CrFe3Pd12 in P4/mmm; DFT (r2SCAN); average Bader volume per Cr atom: 10.9 Å^3; average Bader volume per Fe atom: 10.8 Å^3; average Bader volume per Pd atom: 15.7 Å^3
α″-Cd3As2 in P42/nmc; r²SCAN+rVV10; average Bader volume per Cd atom: 22.9 Å^3; average Bader volume per As atom: 29.6 Å^3
Sr2Ag4Ga3Sn in P-4m2; DFT (r2SCAN); dip position in the reflection spectrum: 390 nm; R_min at the reflectivity dip: 39 %
TbRhSb in Pnma; DFT (r2SCAN); reflectivity at 450 nm: 40 %; reflectivity at 550 nm: 40 %; reflectivity at 633 nm: 42 %; reflectivity at 650 nm: 41 %
β-K2SO4-type Cs2SeO4 in Pnma; DFT (r2SCAN); elastic tensor component C11: 42.0 GPa; elastic tensor component C12: 16.9 GPa; elastic tensor component C13: 16.4 GPa; elastic tensor component C22: 39.5 GPa; elastic tensor component C23: 16.5 GPa; elastic tensor component C33: 39.8 GPa
Ba4Nb25O40 in P2/m; DFT (r2SCAN); number of electrons in occupied 5p states per Ba atom: 5.9; normalized first moment of the occupied Ba 5p projected density of states about EF: -13.47 eV; number of electrons in occupied 4d states per Nb atom: 3.3; normalized first moment of the occupied Nb 4d projected density of states about EF: -3.79 eV; number of electrons in occupied 2p states per O atom: 4.9; normalized first moment of the occupied O 2p projected density of states about EF: -5.40 eV
Tl3Mn2Se4 in C2/c; r²SCAN+rVV10; density of states at the Fermi energy: 0.24 per eV per atom
La6SnS4 in Cmcm; r²SCAN+rVV10; average Bader volume per La atom: 25.4 Å^3; average Bader volume per Sn atom: 45.3 Å^3; average Bader volume per S atom: 27.9 Å^3
KAgScBr6 in C2; hybrid DFT (HSE06); theoretical energy gap: 1.12 eV
CuCo3Sn2S8 in Imm2; DFT (r2SCAN); number of electrons in occupied 5p states per Sn atom: 2.0; number of electrons in occupied 3p states per S atom: 4.6; normalized first moment of the occupied S 3p projected density of states about EF: -4.02 eV
Cs2Al2O(PO4)2 in P-1; DFT (r2SCAN); elastic tensor component C24: 10.6 GPa; elastic tensor component C25: -2.0 GPa; elastic tensor component C26: 11.8 GPa; elastic tensor component C34: 0.5 GPa; elastic tensor component C35: 2.2 GPa; elastic tensor component C36: -3.8 GPa
cubic K2SnBr6, tin-119 Mössbauer spectra; r²SCAN+rVV10; Sn Mössbauer shift δ (w.r.t. CaSnO3 or SnO2): 1.02 mm/s; Sn quadrupole splitting: 0.00 mm/s
La2Pd2Al3 in C2/m; DFT (r2SCAN); ωp: 3.78 eV; RMS Fermi velocity: 4.33 ×10⁵ m/s; electrical resistivity times electron MFP: 16.0 ×10⁻¹⁶ Ω m²; ħω_p,min: 3.24 eV; maximum plasma frequency: 4.19 eV; resistivity × MFP along the best axis: 14.1 ×10⁻¹⁶ Ω m²
Rb2NiWS4 in Fddd; r²SCAN+rVV10; magnitude of the Ni quadrupole coupling constant: 11.2 MHz; frequency of the uppermost Ni NQR line: 5.61 MHz; Vzz at the W nucleus: -31.2 ×10²¹ V/m²; EFG asymmetry parameter η at the W site: 0.13; Vzz at the S nucleus: -3.01 ×10²¹ V/m²; EFG asymmetry parameter η at the S site: 0.52
CaVSi4O10 in P4/ncc; r²SCAN+U; magnetic moment: 0.00 μ_B/atom
PdPt3Si4 in Pm; DFT (r2SCAN); bulk modulus B: 180 GPa
CuGa3As2Se2 in P-4m2; DFT (r2SCAN); Vzz at the Cu nucleus: -1.30 ×10²¹ V/m²; EFG asymmetry parameter η at the Cu site: 0.00; magnitude of the Cu quadrupole coupling constant: 6.92 MHz; frequency of the uppermost Cu NQR line: 3.46 MHz; Vzz at the As nucleus: 0.61 ×10²¹ V/m²; EFG asymmetry parameter η at the As site: 0.92
NbRh2Au in P4/mmm; DFT (r2SCAN); real part of the relative permittivity at 633 nm: 13; imaginary part of the relative permittivity at 633 nm: 48
Ti5Ga2Si2 in Cmce; DFT (r2SCAN); real part of the relative permittivity at 633 nm: 3.7; imaginary part of the relative permittivity at 633 nm: 21
Ca3Sn2S7 in P63; hybrid DFT (HSE06); theoretical energy gap: 2.51 eV
U2AuSb4 in P-4m2; r²SCAN+rVV10; average Bader volume per U atom: 22.5 Å^3; average Bader volume per Au atom: 24.7 Å^3; average Bader volume per Sb atom: 28.9 Å^3
LiNp2I8 in P-1; r²SCAN+rVV10; local magnetic moment on Np: 3.48 μ_B
K2S in Fm-3m; r²SCAN+rVV10; bulk modulus B: 21 GPa
Zr2PTe2 in R-3m; r²SCAN+rVV10; ρλ along the worst axis: 86.2 ×10⁻¹⁶ Ω m²
Hf2CoAl8 in P4/mmm; DFT (r2SCAN); interband contribution to ε2 at 3 eV: 18; interband contribution to ε2 at 5 eV: 12
DyAl2 in Fd-3m; DFT (r2SCAN); real part of the relative permittivity at 633 nm: 4.4; imaginary part of the relative permittivity at 633 nm: 38
RbTlCuCl5 in C2/c; r²SCAN+U+rVV10; distance between the nearest copper and chlorine atoms: 2.28 angstrom; distance between the nearest thallium and chlorine atoms: 2.60 angstrom; distance between the nearest rubidium and chlorine atoms: 3.18 angstrom
C14H10CoN6O4 in Cc; r²SCAN+rVV10; elastic tensor component C44: 4.8 GPa; elastic tensor component C55: 6.1 GPa; elastic tensor component C66: 12.0 GPa; elastic tensor component C15: 2.8 GPa; elastic tensor component C25: -1.5 GPa; elastic tensor component C35: 2.7 GPa
La3Ni7Au2 in R-3m; DFT (r2SCAN); interband contribution to ε2 at 0.5 eV: 80; interband contribution to ε2 at 0.75 eV: 48; interband contribution to ε2 at 1 eV: 46; interband contribution to ε2 at 1.25 eV: 39; interband contribution to ε2 at 1.5 eV: 30; interband contribution to ε2 at 2 eV: 22
La2RuB10 in Pbam; DFT (r2SCAN); number of electrons in occupied 2p states per B atom: 2.4; normalized first moment of the occupied B 2p projected density of states about EF: -4.60 eV
CsZnCmS3 in Cmcm; r²SCAN+rVV10 shifted to the HSE06 gap; E_onset (direct absorption, α = 1/μm): 3.73 eV; theoretical onset energy in excess of the band gap Eg: 0.17 eV; E_onset (direct absorption, α = 10/μm): 3.92 eV; absorption coefficient at 589 nm from direct transitions: 0.00 per μm; ideal solar cell efficiency η (thickness L = 0.5 μm, direct absorption): 0.5 %
YSc2Ni in Cmcm; DFT (r2SCAN); heat of formation: -0.21 eV/atom